Computed values

Compound  Theory  Result
WTe2 on MoSTe  HSE06 with r2SCAN's spin-orbit shift  calculated band gap of MoSTe 1.49 eV; calculated band gap of WTe2 1.14 eV
trigonal hafnium disulfide (0001)/monoclinic strontium metasilicate (10-1) interface  r2SCAN+rVV10  work per unit area to separate the interface into two free surfaces 0.548 J/m²; minimum distance across the interface d_min 2.08 Å; interface dipole barrier 1.26 eV